When O2* → 2 O* on hfac-precovered Rh(111) (1.3 hfac nm⁻²) (1.57 nm² cell, hfac: hexafluoroacetylacetonate) is calculated with optB88-vdW//rev-vdW-DF2 (remark: the same calculation in rev-vdW-DF2 missed its lab check on clean surfaces' barriers; any barrier to entering the layer is left out), the energy of the transition state relative to the gas-phase reactant is -1.61 eV. We ran HISS on a vacancy of Ti in anatase TiO2 in I41/amd (net spin 1 μB at charge -1 and 0 μB at charge -2, in a metastable form at charge -1) (remark: one charge is never the lowest (negative U); this method missed its lab check) and found that its transition level above valence band (-1/-2) is 2.43 eV and its transition level below conduction band (-1/-2) is 2.03 eV. When the gas-phase dissociative ionization e⁻ + VCp(OH) → VCp⁺ + OH + 2 e⁻ is calculated with B2GP-PLYP-D3(BJ)//ωB97X-D3(BJ) (remark: not checked against measurements), the thermochemical threshold energy at 0 K is 11.06 eV. When EtOH adsorbed on bare β-Si3N4(10-10) (coverage 0.76 × 10¹⁴ cm⁻², molecular state) is calculated with r2SCAN+rVV10 (remark: a bond of the surface opens), the deformation energy of the surface is 0.41 eV, the deformation energy of the adsorbate is 0.17 eV, the interaction energy of the deformed adsorbate and surface is -2.67 eV and the nonlocal dispersion term of the adsorption energy is -0.23 eV. When an O vacancy near the interface of orthorhombic Hf0.5Zr0.5O2(100) on amorphous Al2O3 (distance from interface 1 into o-Hf0.5Zr0.5O2: 3.3 Å, site bonded to 1 hafnium and 2 zirconium atoms) is calculated with HISS (remark: one site in one model; shallow levels aren't counted), the stable charge with the Fermi level at the VBM of orthorhombic Hf0.5Zr0.5O2 is 2 e and the stable charge with the Fermi level at the CBM of orthorhombic Hf0.5Zr0.5O2 is -2 e. When the reaction W(CO)* → W(CO)(g) at the added W atom (originally bonded to 4 W) on W(110) with a single adatom (A = 1.77 nm² per surface cell) is calculated with RPBE//r2SCAN+rVV10 (remark: not checked against measurements; a state may be metastable), the desorption energy of the etch product is 6.92 eV. When the band of the Si-O stretch of OH bonded to Si and Y (one mode per cell) at the reacting site before the step Y-O-H* + HfCl4 → Y-O-HfCl3* + HCl (earlier: YCp3 binds at O-H and loses Cp as CpH, then H2O replaces the grafted group's Cp with OH, releasing CpH (twice)) on α-cristobalite SiO2(101) with 4.9 single silanols per nm² (1.6 nm² cell) is calculated with rev-vdW-DF2 (remark: one OH had gained or lost an atom beforehand, which the equation doesn't show), the mean length of the stretching bonds is 1.668 Å. When the Rh_{i} defect in alpha-alumina in R-3c, #167 (charge +2, spin 1/2, about Ci symmetry, nucleus: O with 4 Al at 1.90 to 2.10 Å and 1 Rh at 2.01 Å, 2.01 Å from the atom with the most spin, mean of 4 alike) is calculated with hybrid DFT (HSE06), the net p spin on the atom (in its PAW sphere) is 0.007 electrons. We ran HSE06 (partly with r2SCAN force constants) + T-matrix and Boltzmann transport on the Cd_{Ga} defect in beta-gallium oxide (1×10²⁰ defects per cm³ on octahedral gallium sites, each of charge -1, ignoring scattering by free electrons and holes, mean over crystal directions) (remark: the same calculation in r2SCAN missed its lab check on dopants that give free carriers; the defect's scattering is probably a little low) and found that its lattice thermal conductivity at 200 K is 21.1 W/(m K), its lattice thermal conductivity at 400 K is 10.3 W/(m K) and its lattice thermal conductivity at 600 K is 6.94 W/(m K). When a surface O atom (bonded to 2 Zr, and to Si of the adsorbate; 0.1 Å above the adsorbate-free surface's top heavy atom) beside reacted SiMe2Cl2 (split into C2H6ClSi (on O and Zr) and Cl (on Zr)) on bare, unpassivated (-111) surface of the monoclinic polymorph of ZrO2 (areal coverage of 0.75 per square nanometer) is calculated with r2SCAN ΔSCF on r2SCAN+rVV10 geometries (remark: its lab check passed, but had no case like this; other products may be lower), the core-level O 1s binding energy (from the vacuum level of the adsorbate-free surface, calibrated to one measured line) is 536.22 eV, the core-level O 1s binding-energy shift (relative to the substrate's own line) is 1.08 eV, the initial-state part of the O 1s shift (relative to the substrate's own line) is 0.31 eV and the final-state (screening) part of the O 1s shift (relative to the substrate's own line) is 0.77 eV. We ran LAK on r2SCAN geometries on a metal with a share of the trapped electrons at an O vacancy holding one H (charge -1; with two electrons trapped on metals) in a-GaZnO (Ga:Zn = 1:1) (remark: such values missed their lab check; a learned potential made the glass; some sites include a lasting rearrangement of the glass) and found that its size of the quadrupole coupling C_Q of ⁷¹Ga (mean over 29 sites where that is Ga) is 26.2 MHz, its size of the quadrupole coupling C_Q of ⁷¹Ga (lowest of 29 sites where that is Ga) is 13.4 MHz, its size of the quadrupole coupling C_Q of ⁷¹Ga (highest of 29 sites where that is Ga) is 51.8 MHz, its scatter (1σ) of the size of the quadrupole coupling C_Q of ⁷¹Ga (over 29 sites where that is Ga) is 8.1 MHz, its size of the quadrupole coupling C_Q of ⁷¹Ga (mean over the 6 sites where it's bonded to 2 O and 1 H) is 27.0 MHz and its size of the quadrupole coupling C_Q of ⁷¹Ga (mean over the 21 sites where it's bonded to 3 O) is 26.2 MHz. When interstitial Fe in wurtzite GaN in P63mc (net spin 5 μB at charge +3 and 4 μB at charge +2) is calculated with HISS (remark: such values missed their lab check), the relaxation energy (charge +3, from the geometry of charge +2) is 0.56 eV, the Huang Rhys factor (charge +3, from the geometry of charge +2) is 11, the effective phonon energy (charge +3, along the +3/+2 configuration coordinate) is 43 meV, the relaxation energy (charge +2, from the geometry of charge +3) is 0.57 eV, the Huang Rhys factor (charge +2, from the geometry of charge +3) is 11 and the effective phonon energy (charge +2, along the +3/+2 configuration coordinate) is 45 meV. We ran HISS on an O vacancy–Cl complex in the interface region of SiO2 on Si3N4 (0.2 Å from interface 1 on the amorphous Si3N4 side) (remark: one site in one model; the defect moves or rebonds away from this site; not checked against measurements) and found that its binding energy (positive if bound) relative to a free Cl atom (charge +1 before and after) is 4.74 eV, its binding energy (positive if bound) relative to a free Cl atom (Fermi level at the VBM of amorphous Si3N4) is 3.93 eV and its binding energy (positive if bound) relative to a free Cl atom (Fermi level at mid-gap of amorphous Si3N4) is 1.85 eV. When a nearest-neighbor P_{Si}–B_{Si} pair in hafnium silicate in I41/amd, #141 (global-minimum configuration found for each charge state) is calculated with hybrid DFT (HSE06) (remark: the pair may not be bound; not checked against measurements), the lowest principal value of the elastic dipole (positive if it expands the crystal) (charge -2, Fermi level at the valence band top) is -2.2 eV, the middle principal value of the elastic dipole (positive if it expands the crystal) (charge -2, Fermi level at the valence band top) is -1.7 eV and the highest principal value of the elastic dipole (positive if it expands the crystal) (charge -2, Fermi level at the valence band top) is 2.0 eV. When the gas-phase formation of WO(NH2)4 and HF from WO(NH2)3F and NH3 by protonolysis is calculated with transition-state theory with Eckart tunneling on r2SCAN-D4//ωB97X-D3(BJ) (remark: the same calculation in ωB97M-V missed its lab check on rates), the log10 of the rate constant in cm³ molecule⁻¹ s⁻¹ (100 °C, high-pressure limit) is -26.1, the log10 of the rate constant in cm³ molecule⁻¹ s⁻¹ (200 °C, high-pressure limit) is -22.5, the log10 of the rate constant in cm³ molecule⁻¹ s⁻¹ (300 °C, high-pressure limit) is -20.3 and the log10 of the rate constant in cm³ molecule⁻¹ s⁻¹ (400 °C, high-pressure limit) is -19.0. We ran HISS on gallium on the arsenic site near the interface of Al2O3 on cation-terminated In0.5Ga0.5As(001) (depth 5.0 Å into In0.5Ga0.5As from interface 1 (top cation-terminated In0.5Ga0.5As(001)/Al2O3 interface), bonded to 2 Ga and 2 In) (remark: one site in one model; shallow levels aren't counted) and found that its stable charge with the Fermi level at the VBM of In0.5Ga0.5As is 0.00 e and its stable charge with the Fermi level at the CBM of In0.5Ga0.5As is -1 e. When gaseous SnS (name: tin monosulfide) is calculated with G0W0@ωB97X-D3(BJ)//ωB97X-D3(BJ) (remark: not checked against measurements), the binding energy of occupied level 2 (counted from the highest, with levels of like energy grouped) is 14.1 eV and the binding energy of occupied level 3 (counted from the highest, with levels of like energy grouped) is 20.4 eV. We ran DFT (r2SCAN) on the Σ9 (552)/(-1-12)[1-10] asymmetric tilt grain boundary in bcc Ta (remark: may depend on the cell's size) and found that its shortest Ta-Ta distance is 2.55 Å. When the H_{i} defect in c-boron arsenide (charge -1, C3v symmetry, local vibrational mode: the 3rd highest of 4, mostly of atoms other than the defect's H, 2-fold degenerate) is calculated with DFT (r2SCAN) (remark: may lie within the host's longitudinal optical band), the harmonic wavenumber is 745 cm-1 and the harmonic wavenumber (64-site cell, one k-point) is 734 cm-1. When the reaction Si-H* + VCl4 → Si-VCl3* + HCl (ligand exchange on a hydrogen-ended surface) on H-covered Si(100)-(2×1) at 1 ML (one H per dimer atom) (lateral cell area of 1.18 nm²) is calculated with transition-state theory on HSE06-D3(BJ)//r2SCAN+rVV10 with a ωB97M-V cluster correction (remark: not checked against measurements), the log10 of the rate constant of crossing the barrier in s⁻¹ (from the adsorbed state, 300 °C) is 0.8 and the log10 of the rate constant of crossing the barrier in s⁻¹ (from the adsorbed state, 400 °C) is 2.5. We ran r2SCAN+rVV10 on the band of the antisymmetric deformation of CH3 bonded to N (mixed with the umbrella of CH3 bonded to N; the lower in wavenumber of 2 such; one mode per cell) at the reacting site after the step Hf(NMe2)4 → Hf(NMe2)3* + NMe2* on bare (111)-oriented Ir (A_cell = 1.0 nm²) (remark: such values missed their lab check in r2SCAN+rVV10; the product may have lower forms) and found that its harmonic wavenumber is 1390 cm-1 and its harmonic wavenumber with D in place of H is 1002 cm-1. When the aqueous cleavage of the Si-N bond of Si(OSi(OH)3)(OH)2-NHSiH3 (a cluster model of nitride with silica on it) by F⁻ with NH4⁺ (3 further explicit waters, etchant at 1 mol/L, its parts already together, associative path) is calculated with PBE0-D3(BJ)/SMD//B3LYP-D4 (remark: this method missed its lab check), the Gibbs energy of the product complex relative to the separated reactants (25 °C) is -19.2 kJ/mol. We ran PBE0-D3(BJ) on r2SCAN+rVV10 geometries on one N2 molecule in Sc2O3 glass (at one cell's bottleneck, in a ring of 4 Sc and 4 O atoms, centred 1.25 Å from the nearest atom of the undisturbed glass, closest contact N to O 2.25 Å) (remark: not checked against measurements; a learned potential made the glass; bonds of the glass change; for the intact gas, which may also react with the glass; one of the path's saddles is unconfirmed, so the barrier may be too low; a lower path may be missing) and found that its barrier to permeation (highest point of the easiest path through the glass, relative to the free gas) is 4.10 eV and its barrier to diffusion (highest point of the easiest path through the glass, relative to the lowest site) is 2.85 eV. When an H atom (of a hydroxyl; nearest O at 0.976 and 1.97 Å; its O has Zn at 2.08 Å (which has 5 O), In at 2.16 Å (6 O)) at interstitial H (charge +1; as a hydroxyl; nearest metals In at 2.4 Å, In at 2.4 Å, Ga at 2.4 Å, Zn at 2.6 Å and Zn at 3.2 Å) in amorphous In-Ga-Zn-O (In:Ga:Zn = 3:1:2) is calculated with LAK on r2SCAN geometries (remark: such values missed their lab check, which had only other elements; a learned potential made the glass), the quadrupole coupling C_Q of ²H is 0.256 MHz and the field-gradient asymmetry η is 0.07.